First-principles data

In interstitial in a-Ta₃N₅, charge +3, mean over cells' lowest sites by r2SCAN (remark: this method missed its lab check; a learned potential made the glass) => distance from In to its nearest atom 2.16 Å
GaP (F-43m), In on Ga's site at the Ga core of the Lomer edge dislocation, Burgers vector 1/2⟨110⟩, line along ⟨110⟩, glide plane (001), core structure: 5/7 ring, one defect per 15.4 Å of line by r2SCAN (remark: the crystal between the cell's cores is strongly sheared) => distance from In to its nearest atom (in the bulk, charge 0) 2.50 Å, Löwdin charge of In (in the bulk, charge 0) 0.32 e, relaxation volume (in the bulk, charge 0) 10.0 Å³